DFT results

1. monoclinic AgTiTeO₆ (C2/c, monoclinic): DFT-HSE06 calculated band gap 1.90 eV
2. cubic Li₄Ag₃CaF₁₂ (Im3̄, cubic): DFT-HSE06 calculated band gap 3.14 eV
3. Ba2InGaO5 (Imma): GW (G₀W₀@r2SCAN) calculated band gap 3.38 eV
4. monoclinic TlNiSO₄ (P2₁/m, monoclinic): DFT-HSE06 calculated band gap 2.16 eV
5. triclinic C₁₈H₁₄N₈ (P1̄, triclinic): DFT-HSE06 calculated band gap 4.11 eV
6. monoclinic TlFe₂Br₆ (C2, monoclinic): r2SCAN+U+rVV10 calculated band gap 1.36 eV
7. hexagonal NaGaSiO₄ (P6₃, hexagonal): DFT-HSE06 calculated band gap 5.87 eV
8. Cu3NiO(PO4)2 (P21/c): DFT-HSE06 calculated band gap 3.58 eV
9. monoclinic RbMn₂Br₆ (C2/m, monoclinic): DFT-HSE06 calculated band gap 0.71 eV
10. rhombohedral NaAg(BF₄)₂ (R3̄, rhombohedral): DFT-r2SCAN calculated band gap 4.46 eV
11. tetragonal Sc₂PtSi₂ (P4/mbm, tetragonal): DFT-HSE06 calculated band gap 0.00 eV
12. Ba5Ru2O10 (P63/mmc): DFT-HSE06 calculated band gap 2.34 eV
13. cubic Cu₃ZnTe₄ (P4̄3m, cubic): DFT-r2SCAN calculated band gap 0.00 eV
14. monoclinic Y₄GeAs₂S (P2/m, monoclinic): DFT-r2SCAN calculated band gap 0.00 eV
15. tetragonal Cu₂CrTe₄ (P4̄2m, tetragonal): DFT-HSE06 calculated band gap 0.00 eV
16. monoclinic Ga₂AlTe₃ (C2/m, monoclinic): DFT-HSE06 calculated band gap 1.91 eV